Simulation summary

According to harmonic transition-state theory on RPBE//rev-vdW-DF2, the reaction Al(C2H5)3Cl* + TiCpCl2* → Ti(C2H5)CpCl2* + Al(C2H5)2Cl* on Al-terminated γ-TiAl(110) (remark: may include the slab's own magnetism; a lower path, on which other bonds change too, may exist; only an estimate, as no saddle converged; further bonds break past the saddle) has a log10 of the forward rate constant in s⁻¹ (200 °C, per site at unit coverages) of -9.3, a log10 of the forward rate constant in s⁻¹ (300 °C, per site at unit coverages) of -5.6 and a log10 of the forward rate constant in s⁻¹ (400 °C, per site at unit coverages) of -2.9.
At the harmonic transition-state theory on rev-vdW-DF2 level, I2* ⟶ 2 I* on TaSi<sub>2</sub>(10-12) with Si termination (remark: this method missed its lab check on barriers; the saddle is mainly another motion than the bond's breaking) shows a log10 of the forward rate constant in s⁻¹ (200 °C) of 11.7, a log10 of the forward rate constant in s⁻¹ (300 °C) of 11.7, a log10 of the forward rate constant in s⁻¹ (400 °C) of 11.8 and a log10 of the reaction probability per collision from the gas (300 °C) of 0.0.
According to harmonic transition-state theory on optB88-vdW//rev-vdW-DF2, SiHCl<sub>2</sub>(ads) → SiCl<sub>2</sub>(ads) + H(ads) on Si-terminated RhSi(011) (MnP type, axes b < a < c) (remark: the same calculation in rev-vdW-DF2 missed its lab check on barriers) has a log10 of the forward rate constant in s⁻¹ (200 °C) of 10.0, a log10 of the forward rate constant in s⁻¹ (300 °C) of 10.6, a log10 of the forward rate constant in s⁻¹ (400 °C) of 11.0 and a log10 of the backward rate constant in s⁻¹ (300 °C, per site at unit coverages) of 8.6.
According to harmonic transition-state theory on r²SCAN+rVV10//rev-vdW-DF2, Co(C<sub>2</sub>H<sub>4</sub>)* → Co* + C<sub>2</sub>H<sub>4</sub>* on the Co(0001) surface (remark: the same calculation in rev-vdW-DF2 missed its lab check on barriers; the saddle has no imaginary mode on a rigid slab) has a log10 of the forward rate constant in s⁻¹ (200 °C) of 8.7, a log10 of the forward rate constant in s⁻¹ (300 °C) of 9.1, a log10 of the forward rate constant in s⁻¹ (400 °C) of 9.4 and a log10 of the backward rate constant in s⁻¹ (300 °C, per site at unit coverages) of 10.2.
According to harmonic transition-state theory on rev-vdW-DF2, the formation of Mo(NH)* and HI* from Mo(HI)(NH)* on the Mo/N-terminated (001) facet of β-phase Mo<sub>2</sub>N (remark: this method missed its lab check on barriers) has a log10 of the forward rate constant in s⁻¹ (200 °C) of 9.2, a log10 of the forward rate constant in s⁻¹ (300 °C) of 9.9 and a log10 of the forward rate constant in s⁻¹ (400 °C) of 10.3.
According to harmonic transition-state theory on RPBE//rev-vdW-DF2, the reaction RhCp(CO)2* + O* → RhCp(CO)* + CO2* on Rh(111) precovered with 5.1 O per nm² (1.57 nm² cell) (remark: the barrier may be too high, as the path starts above the reactants' lowest state; may be too fast, as any rise to the separated fragments isn't counted) has a log10 of the forward rate constant in s⁻¹ (200 °C, per site at unit coverages) of -2.2, a log10 of the forward rate constant in s⁻¹ (300 °C, per site at unit coverages) of 0.5 and a log10 of the forward rate constant in s⁻¹ (400 °C, per site at unit coverages) of 2.4.
At the harmonic transition-state theory on RPBE//rev-vdW-DF2 level, dissociation of adsorbed MoO<sub>2</sub>Br into MoOBr* and O* on Si-terminated t-MoSi<sub>2</sub>(112) (tetragonal) (remark: the surface itself rearranges) shows a log10 of the forward rate constant in s⁻¹ (200 °C) of 0.9, a log10 of the forward rate constant in s⁻¹ (300 °C) of 3.0 and a log10 of the forward rate constant in s⁻¹ (400 °C) of 4.5.
According to harmonic transition-state theory on optB88-vdW//rev-vdW-DF2, the reaction Ru(dmpd)2* → Ru(dmpd)* + dmpd* on Ru(10-11) (dmpd: 2,4-dimethylpentadienyl) (remark: the same calculation in rev-vdW-DF2 missed its lab check on barriers; the path may rise further; only an estimate, as no saddle converged) has a log10 of the forward rate constant in s⁻¹ (200 °C) of 8.1, a log10 of the forward rate constant in s⁻¹ (300 °C) of 8.9, a log10 of the forward rate constant in s⁻¹ (400 °C) of 9.4, a log10 of the backward rate constant in s⁻¹ (300 °C, per site at unit coverages) of -28.0 and a log10 of the reaction probability per collision from the gas (300 °C) of 0.0.
According to harmonic transition-state theory on rev-vdW-DF2, the reaction Ti(CH2)(CH3)Cp2* → Ti(CH3)Cp2* + CH2* on Al-terminated Al3Ti(110) (remark: this method missed its lab check on barriers; no saddle was found on the path) has a log10 of the forward rate constant in s⁻¹ (200 °C) of 8.9, a log10 of the forward rate constant in s⁻¹ (300 °C) of 10.0, a log10 of the forward rate constant in s⁻¹ (400 °C) of 10.9 and a log10 of the backward rate constant in s⁻¹ (300 °C, per site at unit coverages) of 9.5.
At the harmonic transition-state theory on rev-vdW-DF2 level, the reaction SiH2F2* → SiH2F* + F* on Si-terminated NiSi2(111) (remark: this method missed its lab check on barriers) shows a log10 of the forward rate constant in s⁻¹ (200 °C) of 2.0, a log10 of the forward rate constant in s⁻¹ (300 °C) of 3.7, a log10 of the forward rate constant in s⁻¹ (400 °C) of 4.8, a log10 of the backward rate constant in s⁻¹ (300 °C, per site at unit coverages) of -0.7 and a log10 of the reaction probability per collision from the gas (300 °C) of -9.8.
According to harmonic transition-state theory on optB88-vdW//rev-vdW-DF2, loss of one H atom from adsorbed AlH(CH<sub>3</sub>)Cl to the surface, forming Al(CH<sub>3</sub>)Cl* and H*, on Al-terminated RuAl(100) (remark: the same calculation in rev-vdW-DF2 missed its lab check on barriers) has a log10 of the forward rate constant in s⁻¹ (200 °C) of 3.7, a log10 of the forward rate constant in s⁻¹ (300 °C) of 5.5, a log10 of the forward rate constant in s⁻¹ (400 °C) of 6.7, a log10 of the backward rate constant in s⁻¹ (300 °C, per site at unit coverages) of 11.2 and a log10 of the reaction probability per collision from the gas (300 °C) of 0.0.
According to harmonic transition-state theory on RPBE//rev-vdW-DF2, loss of one Cl atom from adsorbed SiClI to the surface, forming SiI* and Cl*, on Si-terminated Mo<sub>3</sub>Si(110) has a log10 of the forward rate constant in s⁻¹ (200 °C) of 6.9, a log10 of the forward rate constant in s⁻¹ (300 °C) of 7.9, a log10 of the forward rate constant in s⁻¹ (400 °C) of 8.6 and a log10 of the backward rate constant in s⁻¹ (300 °C, per site at unit coverages) of 8.6.
At the harmonic transition-state theory on RPBE//rev-vdW-DF2 level, the reaction SiH3F* → SiH3* + F* on Si-terminated IrSi(011) (axes b < a < c) (remark: it probably has a faster way to split; the reactant is unbound in this method, so this means little) shows a log10 of the forward rate constant in s⁻¹ (200 °C) of 5.7, a log10 of the forward rate constant in s⁻¹ (300 °C) of 6.8 and a log10 of the forward rate constant in s⁻¹ (400 °C) of 7.5.
At the harmonic transition-state theory on optB88-vdW//rev-vdW-DF2 level, the reaction cyclo[CH(SiH)CHCHCHCH]* → (Cp)* + SiH* on Si-terminated C54-TiSi2(111) (remark: the same calculation in rev-vdW-DF2 missed its lab check on barriers) shows a log10 of the forward rate constant in s⁻¹ (200 °C) of 6.1, a log10 of the forward rate constant in s⁻¹ (300 °C) of 7.2 and a log10 of the forward rate constant in s⁻¹ (400 °C) of 8.0.
According to harmonic transition-state theory on optB88-vdW//rev-vdW-DF2, the reaction SiI3CH3* → CH3* + SiI3* on Cu(111) (remark: the same calculation in rev-vdW-DF2 missed its lab check on barriers; the path may rise further; only an estimate, as no saddle converged; further bonds break past the saddle) has a log10 of the forward rate constant in s⁻¹ (200 °C) of 11.8, a log10 of the forward rate constant in s⁻¹ (300 °C) of 11.8, a log10 of the forward rate constant in s⁻¹ (400 °C) of 11.9, a log10 of the backward rate constant in s⁻¹ (300 °C, per site at unit coverages) of 11.0 and a log10 of the reaction probability per collision from the gas (300 °C) of 0.0.
At the harmonic transition-state theory on RPBE//rev-vdW-DF2 level, SiI<sub>3</sub>N(C(CH<sub>3</sub>)(NCH(CH<sub>3</sub>)<sub>2</sub>))(CH(CH<sub>3</sub>)<sub>2</sub>)* → SiI<sub>2</sub>N(C(CH<sub>3</sub>)(NCH(CH<sub>3</sub>)<sub>2</sub>))(CH(CH<sub>3</sub>)<sub>2</sub>)* + I* on the Ni-terminated δ-Ni<sub>2</sub>Si(100) surface (axes b < a < c) (remark: a lower, chelated state may have been missed; further bonds break past the saddle; the reactant is unbound in this method, so this means little) shows a log10 of the forward rate constant in s⁻¹ (200 °C) of 11.5, a log10 of the forward rate constant in s⁻¹ (300 °C) of 11.7 and a log10 of the forward rate constant in s⁻¹ (400 °C) of 11.8.
At the harmonic transition-state theory on rev-vdW-DF2 level, breakdown of CHCO already adsorbed on molybdenum (110) into CH* and CO* (remark: this method missed its lab check on barriers) shows a log10 of the forward rate constant in s⁻¹ (200 °C) of 5.6, a log10 of the forward rate constant in s⁻¹ (300 °C) of 6.9, a log10 of the forward rate constant in s⁻¹ (400 °C) of 7.9 and a log10 of the backward rate constant in s⁻¹ (300 °C, per site at unit coverages) of 3.6.
At the harmonic transition-state theory on rev-vdW-DF2 level, CH<sub>3</sub>OH(a) → CH<sub>3</sub>(a) + OH(a) on the (110) face of CsCl-prototype RuSi terminated by both Ru and Si (remark: this method missed its lab check on barriers) shows a log10 of the forward rate constant in s⁻¹ (200 °C) of -0.1, a log10 of the forward rate constant in s⁻¹ (300 °C) of 2.5, a log10 of the forward rate constant in s⁻¹ (400 °C) of 4.3, a log10 of the backward rate constant in s⁻¹ (300 °C, per site at unit coverages) of -2.1 and a log10 of the reaction probability per collision from the gas (300 °C) of -8.9.
According to harmonic transition-state theory on RPBE//rev-vdW-DF2, the reaction cyclo[CH2CH2CH2CH2CH]* → cyclo[CH2CH2CH2CHCH]* + H* on N-terminated ε-TaN(10-11) has a log10 of the forward rate constant in s⁻¹ (200 °C) of 12.4, a log10 of the forward rate constant in s⁻¹ (300 °C) of 12.6, a log10 of the forward rate constant in s⁻¹ (400 °C) of 12.7 and a log10 of the backward rate constant in s⁻¹ (300 °C, per site at unit coverages) of 7.1.
According to harmonic transition-state theory on rev-vdW-DF2, the surface dissociation step N<sub>2</sub>H<sub>4</sub>(ad) → 2 NH<sub>2</sub>(ad) on tungsten(110) (remark: this method missed its lab check on barriers) has a log10 of the forward rate constant in s⁻¹ (200 °C) of 11.4, a log10 of the forward rate constant in s⁻¹ (300 °C) of 11.7, a log10 of the forward rate constant in s⁻¹ (400 °C) of 12.0, a log10 of the backward rate constant in s⁻¹ (300 °C, per site at unit coverages) of -13.1 and a log10 of the reaction probability per collision from the gas (300 °C) of 0.0.
According to harmonic transition-state theory on rev-vdW-DF2, the reaction Si2H6* + I* → SiH3SiH2* + HI* on Si-terminated ZrSi2(021) (axes c < a < b) (remark: this method missed its lab check on barriers; a pose with a barely broken bond is lower; the path may rise further; only an estimate, as no saddle converged) has a log10 of the forward rate constant in s⁻¹ (200 °C, per site at unit coverages) of 2.0, a log10 of the forward rate constant in s⁻¹ (300 °C, per site at unit coverages) of 3.8 and a log10 of the forward rate constant in s⁻¹ (400 °C, per site at unit coverages) of 5.1.
At the harmonic transition-state theory on RPBE//rev-vdW-DF2 level, the reaction Sc(CH3)Br2* + H* → ScBr2* + CH4* on Al/Sc-terminated Al3Sc(111) (remark: the saddle is only one stage's, and another may be higher; DFT didn't follow the whole path) shows a log10 of the forward rate constant in s⁻¹ (200 °C, per site at unit coverages) of 5.5, a log10 of the forward rate constant in s⁻¹ (300 °C, per site at unit coverages) of 6.9, a log10 of the forward rate constant in s⁻¹ (400 °C, per site at unit coverages) of 7.8 and a log10 of the backward rate constant in s⁻¹ (300 °C, per site at unit coverages) of 4.1.
According to harmonic transition-state theory on rev-vdW-DF2, the reaction SiBr2CH3* → SiBrCH3* + Br* on Si-terminated NbSi2(10-12) (remark: this method missed its lab check on barriers; no saddle, as the path falls straight to the products) has a log10 of the forward rate constant in s⁻¹ (200 °C) of 11.8, a log10 of the forward rate constant in s⁻¹ (300 °C) of 11.9, a log10 of the forward rate constant in s⁻¹ (400 °C) of 12.0 and a log10 of the backward rate constant in s⁻¹ (300 °C, per site at unit coverages) of 8.2.
At the harmonic transition-state theory on RPBE//rev-vdW-DF2 level, the decomposition of adsorbed SiHOCH(CH<sub>2</sub>N(CH<sub>3</sub>)<sub>2</sub>)(CH<sub>3</sub>) to adsorbed 1-dimethylamino-2-propoxide and adsorbed SiH on Ni(111) (dmap: 1-dimethylamino-2-propoxide) shows a log10 of the forward rate constant in s⁻¹ (200 °C) of 0.6, a log10 of the forward rate constant in s⁻¹ (300 °C) of 2.8, a log10 of the forward rate constant in s⁻¹ (400 °C) of 4.3 and a log10 of the backward rate constant in s⁻¹ (300 °C, per site at unit coverages) of 7.2.
At the harmonic transition-state theory on rev-vdW-DF2 level, N–Si bond scission of SiN* to N* + Si* over Ir(211) (remark: this method missed its lab check on barriers) shows a log10 of the forward rate constant in s⁻¹ (200 °C) of 5.2, a log10 of the forward rate constant in s⁻¹ (300 °C) of 6.6, a log10 of the forward rate constant in s⁻¹ (400 °C) of 7.6 and a log10 of the backward rate constant in s⁻¹ (300 °C, per site at unit coverages) of 1.2.
According to harmonic transition-state theory on optB88-vdW//rev-vdW-DF2, the reaction WO2Cl2* + Si* → WO2Cl* + SiCl* on Si-terminated tetragonal WSi2(112) (remark: the same calculation in rev-vdW-DF2 missed its lab check on barriers; the surface itself rearranges) has a log10 of the forward rate constant in s⁻¹ (200 °C, per site at unit coverages) of 4.7, a log10 of the forward rate constant in s⁻¹ (300 °C, per site at unit coverages) of 6.2, a log10 of the forward rate constant in s⁻¹ (400 °C, per site at unit coverages) of 7.2 and a log10 of the backward rate constant in s⁻¹ (300 °C, per site at unit coverages) of 3.9.
At the harmonic transition-state theory on r²SCAN+rVV10//rev-vdW-DF2 level, the bond scission of adsorbed CH<sub>2</sub>C(O)CHC(CH<sub>2</sub>)O that gives CH<sub>2</sub>C(O)CHC(CH)O* and H* on platinum (111) (remark: the same calculation in rev-vdW-DF2 missed its lab check on barriers) shows a log10 of the forward rate constant in s⁻¹ (200 °C) of 4.7, a log10 of the forward rate constant in s⁻¹ (300 °C) of 6.2, a log10 of the forward rate constant in s⁻¹ (400 °C) of 7.4 and a log10 of the backward rate constant in s⁻¹ (300 °C, per site at unit coverages) of 5.9.
At the harmonic transition-state theory on RPBE//rev-vdW-DF2 level, CH3CH(CH2)CH3 ligand detachment from Rh(CH3CH(CH2)CH3)Cl2* to give RhCl2* and CH3CH(CH2)CH3* on the Al/Rh termination of RhAl(110) shows a log10 of the forward rate constant in s⁻¹ (200 °C) of 1.8, a log10 of the forward rate constant in s⁻¹ (300 °C) of 3.7, a log10 of the forward rate constant in s⁻¹ (400 °C) of 5.1 and a log10 of the backward rate constant in s⁻¹ (300 °C, per site at unit coverages) of 2.1.
At the harmonic transition-state theory on optB88-vdW//rev-vdW-DF2 level, the reaction TiI4* + SiCl3* → TiI3* + SiCl3I* on Si-terminated TiSi(210) (axes b < c < a) (remark: the same calculation in rev-vdW-DF2 missed its lab check on barriers; close to its periodic image, so may depend on the cell's size; a lower path, on which other bonds change too, may exist; a much lower path may exist) shows a log10 of the forward rate constant in s⁻¹ (200 °C, per site at unit coverages) of -12.0, a log10 of the forward rate constant in s⁻¹ (300 °C, per site at unit coverages) of -7.7, a log10 of the forward rate constant in s⁻¹ (400 °C, per site at unit coverages) of -4.6 and a log10 of the backward rate constant in s⁻¹ (300 °C, per site at unit coverages) of 5.2.
According to harmonic transition-state theory on r²SCAN+rVV10//rev-vdW-DF2, the reaction cyclo[C(CH2CH3)CH2CH2CHCH]* → EtCpH* + H* on Al/Co-terminated CoAl(110) (EtCpH: 1-ethylcyclopentadiene) (remark: the same calculation in rev-vdW-DF2 missed its lab check on barriers; the slab's lower magnetic state isn't used) has a log10 of the forward rate constant in s⁻¹ (200 °C) of 10.1, a log10 of the forward rate constant in s⁻¹ (300 °C) of 10.6, a log10 of the forward rate constant in s⁻¹ (400 °C) of 10.9 and a log10 of the backward rate constant in s⁻¹ (300 °C, per site at unit coverages) of 2.0.
According to harmonic transition-state theory on rev-vdW-DF2, loss of one H atom from adsorbed CH<sub>3</sub>C(CH<sub>2</sub>)N to the surface, forming CH<sub>2</sub>C(CH<sub>2</sub>)N* and H*, on Al-terminated CuAl<sub>2</sub>(001) (θ phase) (remark: this method missed its lab check on barriers; the surface itself rearranges) has a log10 of the forward rate constant in s⁻¹ (200 °C) of 2.2, a log10 of the forward rate constant in s⁻¹ (300 °C) of 4.0, a log10 of the forward rate constant in s⁻¹ (400 °C) of 5.3 and a log10 of the backward rate constant in s⁻¹ (300 °C, per site at unit coverages) of 2.5.
According to harmonic transition-state theory on r²SCAN+rVV10//rev-vdW-DF2, the reaction AlH3(N(CH3)3)* → AlH3* + N(CH3)3* on Al/Ni-terminated NiAl(110) precovered with 1.8 (Cp) per nm² (surface cell area 1.64 nm²) (remark: the same calculation in rev-vdW-DF2 missed its lab check on clean surfaces' barriers; only an estimate, as no saddle converged; may be too fast, as any rise to the separated fragments isn't counted) has a log10 of the forward rate constant in s⁻¹ (200 °C) of 2.7, a log10 of the forward rate constant in s⁻¹ (300 °C) of 4.7, a log10 of the forward rate constant in s⁻¹ (400 °C) of 6.1 and a log10 of the reaction probability per collision from the gas (300 °C, if the layer doesn't block it) of 0.0.